r²SCAN gives bismuth tantalate [#15] a hole eff. mass (8° from bc-plane normal) of 0.65 m0, an effective mass of holes in the b direction of 1.3 m0 and an effective mass of holes at 8° to the c-axis of 11 m0. r²SCAN+rVV10 predicts that RbAg₂TeBr₈ [#2] has a hole effective mass at 4° from the b axis of 1.6 m0, a hole eff. mass (23° from bc-plane normal) of 7.9 m0 and a hole effective mass at 18° from [11̄1] of 21 m0. r²SCAN+rVV10 predicts that C₄H₈ClN₃O [#14] has a hole effective mass m_h* at 3° from [100] of 5.3 m0, an effective mass of holes in the b direction of 6.4 m0 and an effective mass of holes at 3° to the ab-plane normal of 48 m0. r²SCAN+U+rVV10 gives InCrF₃ [#2] a hole effective mass at 2° from the b axis of 0.58 m0, a hole effective mass at 16° from [101̄] of 9.1 m0 and a hole eff. mass (24° from bc-plane normal) of 10 m0. r²SCAN+rVV10 predicts that C₆H₄CuNO₂ [#43] has an a-axis hole effective mass of 2.1 m0 and a c-axis hole mass m_h,c of 7.1 m0. r²SCAN gives CsAu(SeO₄)₂ [#12] an effective mass of holes in the b direction of 1.8 m0. r²SCAN+rVV10 gives TcSO₆F [#14] an effective mass of holes at 3° to the c-axis of 4.8 m0 and an effective mass of holes in the b direction of 12 m0. r²SCAN gives RbZn₂(HPO₄)(PO₄) [#2] a hole effective mass at 3° from the b axis of 3.9 m0 and a hole eff. mass (10° from bc-plane normal) of 20 m0. r²SCAN gives Rb2Ti4O9 [C2/m] a c-axis hole mass m_h,c of 6.3 m0 and an effective mass of holes in the b direction of 7.0 m0. r²SCAN+rVV10 gives Tl₂ScSbTe₄ [#10] an effective mass of holes at 10° to the ab-plane normal of 0.18 m0, an effective mass of holes in the b direction of 0.33 m0 and a hole effective mass m_h* at 10° from [100] of 0.37 m0. r²SCAN+rVV10 gives Tl₃Y₂PuTe₆ [#12] an effective mass of holes at 3° to the ab-plane normal of 0.31 m0, an effective mass of holes in the b direction of 0.53 m0 and a hole effective mass m_h* at 3° from [100] of 0.55 m0. r²SCAN predicts that Na2PaNpN4 [P2/m] has an effective mass of holes in the b direction of 3.7 m0 and an a-axis hole effective mass of 12 m0. r²SCAN predicts that molybdenum trioxide [#191] has a m_h* (ab plane) of 3.1 m0 and a c-axis hole mass m_h,c of 1.2 m0. r²SCAN+U gives LiMnF5 [Pmmn] an a-axis hole effective mass of 5.5 m0, an effective mass of holes in the b direction of 5.7 m0 and a c-axis hole mass m_h,c of 16 m0. r²SCAN gives Ba₂CaMg₃F₁₂ [#166] a m_h* (ab plane) of 9.9 m0 and a c-axis hole mass m_h,c of 7.7 m0. r²SCAN+U+rVV10 predicts that CsTlNiBr₄ [#11] has a hole effective mass m_h* at 18° from [100] of 0.77 m0, an effective mass of holes at 18° to the ab-plane normal of 1.8 m0 and an effective mass of holes in the b direction of 3.8 m0.